r2SCAN run on H diffusion along the Σ5 (210)[001] symmetric tilt grain boundary in fcc Ir (remark: this method missed its lab check) finished: diffusion barrier of interstitial H along [001] = 0.49 eV, diffusion barrier of interstitial H along [1-20] = 0.50 eV